Calculations on Sr3Ca5Mn3Fe5O24 (P1) with r2SCAN+U (remark: metallic, and in good metals electrons carry most of the heat) yield a Pugh's ratio B/G of 1.99, a longitudinal wave speed c_L of 7.60 km s⁻¹, a transverse speed of sound of 4.17 km s⁻¹, a Debye sound velocity v_D of 4.65 km s⁻¹, a θ_D of 625 K and a κ_min of 1.8 W/(m K).
With r2SCAN meta-GGA, we obtain for N4NbSc3 (Cmmm, #65) a bulk modulus of 243 GPa.
Calculations on SrIn6Sn4 (P-6m2) with r2SCAN meta-GGA yield a bare plasma frequency ω_pl of 4.38 eV, a Fermi-surface rms average of v_F of 6.64 ×10⁵ m/s, an interconnect figure of merit ρλ of 19.0 ×10⁻¹⁶ Ω m², a minimum unscreened plasma frequency of 4.11 eV, a maximum plasma frequency of 4.87 eV and a product of resistivity and electron mean free path along the most favourable axis of 15.5 ×10⁻¹⁶ Ω m².
Calculations on BaBiF7Zn (P21/c, #14) with r2SCAN meta-GGA yield a mean atomic volume of 14.8 Å³ per atom.
Calculations on LaPS4 (P21/m) with r2SCAN+rVV10 yield an average Bader charge of La of 1.98 e, an average Bader charge of P of 1.69 e and an average Bader charge of S of -0.92 e.
With r2SCAN meta-GGA, we obtain for Y3Mg2AgAu2In (Amm2) a V_zz at the Mg nucleus of -0.21 ×10²¹ V/m², an asymmetry parameter η of the Mg EFG tensor of 0.84, a magnitude of e²qQ/h at the Mg site of 0.999 MHz, a highest NQR transition frequency for Mg of 0.271 MHz, a V_zz at the Ag nucleus of 3.29 ×10²¹ V/m² and an asymmetry parameter η of the Ag EFG tensor of 0.62.
Calculations on ClHI2K2O6 (Pca21, #29) with r2SCAN meta-GGA yield an effective mass of electrons along the crystallographic b axis of 0.82 m₀, a conduction-band effective mass along a of 0.96 m₀ and a m_e* along c of 1.7 m₀.
With r2SCAN meta-GGA, we obtain for ScV2Ga4 (I4/mmm) a bare plasma frequency ω_pl of 2.72 eV, a Fermi-surface rms average of v_F of 3.16 ×10⁵ m/s, an interconnect figure of merit ρλ of 22.9 ×10⁻¹⁶ Ω m², a minimum unscreened plasma frequency of 2.00 eV, a maximum plasma frequency of 3.02 eV and a product of resistivity and electron mean free path along the most favourable axis of 18.1 ×10⁻¹⁶ Ω m².